DFT results

orthorhombic Sr2In3(100) slab (Fdd2, no. 43), thickness t = 5.6 Å | DFT (PBEsol) | density of states within about 0.2 eV of the Fermi level 0.782 states/eV per atom
tetragonal Hf2PdH2(101) slab (I4/mmm, no. 139), thickness t = 6.1 Å | r2SCAN+SOC | density of states within about 0.2 eV of the Fermi level 0.619 states/eV per atom
rhombohedral Ba2Pt2Al(10-10) slab (R-3m, no. 166), thickness t = 5.0 Å | HSE06 hybrid DFT (remark: doubtful: the cells may differ in a second way, such as a distortion that only some of them made, so their differences needn't come from the stated change) | density of states within about 0.2 eV of the Fermi level 0.490 states/eV per atom
tetragonal NiSi(101) slab (P4/mmm, no. 123), thickness t = 10.1 Å | r2SCAN meta-GGA | density of states within about 0.2 eV of the Fermi level 0.319 states/eV per atom
monoclinic PtSeTe(010) slab (P2_1/m, no. 11), thickness t = 3.9 Å | r2SCAN meta-GGA (remark: doubtful) | density of states within about 0.2 eV of the Fermi level 0.467 states/eV per atom
CoCu4, slab model of the (0001) surface, ~10 Å thick ({111} of the parent cubic lattice), outermost Cu replaced by Fe | LDA (VWN) | density of states within about 0.2 eV of the Fermi level 1.149 states/eV per atom | spin polarisation near the Fermi level -53.48 % | largest spin moment on one atom 2.380 μB
cubic CaPdBi(110) slab (F-43m, no. 216), thickness t = 11.8 Å | WC | density of states within about 0.2 eV of the Fermi level 0.626 states/eV per atom
CaCuP2 (Cmcm), (100) surface, 10.2 Å film | DFT-LDA | density of states within about 0.2 eV of the Fermi level 0.346 states/eV per atom
rhombohedral Ta3Mo4(0001) slab (R-3m, no. 166), thickness t = 13.0 Å | HISS | density of states within about 0.2 eV of the Fermi level 0.566 states/eV per atom
rhombohedral Hf2AsP(11-20) slab (R3m, no. 160), thickness t = 9.1 Å | DFT (PBEsol) | density of states within about 0.2 eV of the Fermi level 0.485 states/eV per atom
tetragonal Ru3CoAl4(100) slab (I4/mmm, no. 139), thickness t = 6.2 Å | DFT (PBEsol) | density of states within about 0.2 eV of the Fermi level 0.975 states/eV per atom | spin polarisation near the Fermi level -17.95 % | largest spin moment on one atom 0.814 μB
Ta4Mo3 (R-3m), (0001) surface, 6.5 Å film | r2SCAN meta-GGA (remark: doubtful) | density of states within about 0.2 eV of the Fermi level 1.242 states/eV per atom
tetragonal VRuCoGa(110) slab (P4mm, no. 99), thickness t = 8.4 Å | rev-vdW-DF2 | density of states within about 0.2 eV of the Fermi level 0.579 states/eV per atom | largest spin moment on one atom 0.000 μB
RuB, (11-20) film, about 7 Å thick | DFT (PBEsol) | density of states within about 0.2 eV of the Fermi level 0.562 states/eV per atom
Sc2Co3Al (P63/mmc), (10-10) surface, 13.0 Å film | r2SCAN meta-GGA | density of states within about 0.2 eV of the Fermi level 0.724 states/eV per atom | spin polarisation near the Fermi level -20.58 % | largest spin moment on one atom 1.763 μB
PdAg2 (Pnma), (001) surface, 4.5 Å film | DFT (PBEsol) (remark: doubtful) | density of states within about 0.2 eV of the Fermi level 0.423 states/eV per atom
orthorhombic NbVSi(001) slab (Pnma, no. 62), thickness t = 11.8 Å | DFT (PBEsol) | density of states within about 0.2 eV of the Fermi level 0.645 states/eV per atom
orthorhombic W2MoCo3(110) slab (Pmm2, no. 25), thickness t = 4.3 Å | SOGGA | density of states within about 0.2 eV of the Fermi level 1.145 states/eV per atom
YZn3, slab model of the (001) surface, around 10 angstroms thick, outermost zinc swapped out for cadmium | HSE06 hybrid DFT (remark: doubtful) | density of states within about 0.2 eV of the Fermi level 0.416 states/eV per atom
tetragonal U2N2Te(101) slab (I4/mmm, no. 139), thickness t = 3.7 Å | DFT (PBEsol) | density of states within about 0.2 eV of the Fermi level 2.325 states/eV per atom | spin polarisation near the Fermi level 99.37 % | largest spin moment on one atom 1.449 μB
monoclinic HfNb2MoC4(010) slab (C2/m, no. 12), thickness t = 7.9 Å | DFT (PBEsol) | density of states within about 0.2 eV of the Fermi level 0.528 states/eV per atom
tetragonal TaVW4(110) slab (P4/mmm, no. 123), thickness t = 8.9 Å | BEEF-vdW | density of states within about 0.2 eV of the Fermi level 0.753 states/eV per atom
tetragonal La5AgIn4(110) slab (P4/mmm, no. 123), thickness t = 5.2 Å | DFT (PBEsol) | density of states within about 0.2 eV of the Fermi level 1.164 states/eV per atom
hexagonal Ta2WN3(11-20) slab (P-6m2, no. 187), thickness t = 7.3 Å | HSE06 hybrid DFT | density of states within about 0.2 eV of the Fermi level 0.259 states/eV per atom
InBiO2, (10-10) film, about 9 Å thick (on the ordered crystal's own axes), with Au for the outermost Bi | rev-vdW-DF2 (remark: doubtful) | density of states within about 0.2 eV of the Fermi level 0.158 states/eV per atom
YCoGe2 (Cmcm) | r2SCAN meta-GGA | density of states within about 0.2 eV of the Fermi level 0.442 states/eV per atom
rhombohedral Pd2NiAu(11-20) slab (R-3m, no. 166), thickness t = 4.1 Å | r2SCAN+rVV10 | density of states within about 0.2 eV of the Fermi level 0.663 states/eV per atom | spin polarisation near the Fermi level -51.76 % | largest spin moment on one atom 1.200 μB
cubic MgYPdAu(110) slab (F-43m, no. 216), thickness t = 11.9 Å | WC | density of states within about 0.2 eV of the Fermi level 0.622 states/eV per atom
HoB12 (Fm-3m), (001) surface, 7.4 Å film | PBEsol+U (remark: doubtful) | density of states within about 0.2 eV of the Fermi level 0.295 states/eV per atom | spin polarisation near the Fermi level -2.15 %
trigonal NiAl5(10-10) slab (P-3m1, no. 164), thickness t = 9.8 Å | DFT-LDA | density of states within about 0.2 eV of the Fermi level 0.457 states/eV per atom
rhombohedral BaNiSn2(11-20) slab (R-3m, no. 166), thickness t = 4.3 Å | HSE06 hybrid DFT | density of states within about 0.2 eV of the Fermi level 0.377 states/eV per atom
ScZrCu4Ga2 (P-6m2), (11-20) surface, 4.2 Å film | DFT-LDA | density of states within about 0.2 eV of the Fermi level 0.640 states/eV per atom